| crystal | case | theory | remark | log10 of the net rate per site in s⁻¹ at 250 °C, ignoring competing reactions | log10 of the net rate per site in s⁻¹ at 400 °C, ignoring competing reactions | log10 of the net rate per site in s⁻¹ at 550 °C, ignoring competing reactions |
|---|---|---|---|---|---|---|
| amorphous SiO2 with 4.1×10¹⁴ OH/cm² | reaction O-H* + WF6 → O-WF5* + HF at a full inhibitor layer of bis(dimethylamino)dimethylsilane (bound by SiMe2(NMe2)2 + H* → SiC4H12N* + C2H7N; 2.1 per nm²), 1.45 nm² cell, gas at 10 Pa | transition-state theory on HSE06-D3(BJ)//r2SCAN+rVV10 | not checked against measurements; one patch of a glass that a learned potential made; the slab has a lower form; with estimated vibrations | -10.3 | -8.3 | -7.0 |